Computed values

[PBEsol+DMFT] AuMnO2 (C2/m) (remark: not the ground state): theoretical bandgap = 1.1 eV
[rVV10] NiO (Fm-3m) (remark: not the ground state): magnetization M = 0.9 μB per atom
[RPA@r2SCAN] TaV3 (Fm-3m): E_f = 0.0 eV atom⁻¹
[GGA-PBEsol] BaPt3 (R-3m): average volume per atom = 24 Å^3/atom
[GGA-PBEsol] MgZn4S3Te2 (Imm2), -1% uniaxial strain along [100] (remark: doubtful): average electronic part of the relative permittivity = 6.851, mean long-wavelength refractive index = 2.617
[HSE] CGe2Pb2Si3 (C2): average volume per atom = 22 Å^3/atom
[GGA-PBEsol] CoPd3Ni8 (C2/m): compression modulus = 220 GPa
[r²SCAN] SrPtAs (P-6m2): mass per unit volume = 8.365 g cm⁻³, nearest-neighbor distance averaged over all atoms = 2.755 angstrom, a-axis length = 4.268 angstrom, c lattice constant = 4.500 angstrom, shortest interatomic distance involving Pt = 2.464 angstrom
[TASK] SrCaAu2P2 (P-3m1): theoretical bandgap = 0.0 eV
[GGA-PBEsol] SnGeSi8 (R3m): compression modulus = 82 GPa
[r2SCAN+D3(BJ)-ATM] Ba4N2HI (R-3m) (remark: without LO-TO splitting): highest phonon wavenumber at q = 0 (without LO–TO splitting) = 731 cm⁻¹
[GGA-PBEsol] CdSnGeZnO4 (Pm): compression modulus = 61 GPa
[HSE12s] TiZrCGe (P-6m2): average volume per atom = 15 Å^3/atom
[DD-r2SCANH] CsKAgSb (P21/m), -2.4% isotropic strain within the (001) plane: theoretical minimum direct band gap = 2.062 eV
[optB86b-vdW] ScRu3C (Pm-3m): average volume per atom = 13 Å^3/atom
[GGA-PBEsol] CsRbLi2Te2 (P4mm): directionally averaged hole effective mass (harmonic mean) = 0.701 m_0, G_Hill = 10.09 GPa, Young's modulus E in the Hill approximation = 25.50 GPa, elastic constant C11 = 35.90 GPa, elastic constant C12 = 8.50 GPa